Simulation summary

[PBEsol] Re diffusion along the coincidence interface of Rh(111) with Ti-terminated TiN(111), matched at 16:13 surface cells, rotated by 13.9°, TiN strained by -0.4% and -0.4% (remark: the same calculation in r2SCAN missed its lab check; an idealized interface; metastable, as the host can rebuild around the defect; not relaxed in its magnetic state): migration barrier of the pair of substitutional Re and a vacancy on Rh sites (along [-101]) = 2.93 eV, migration barrier of the pair of substitutional Re and a vacancy on Rh sites (along [1-21]) = 2.93 eV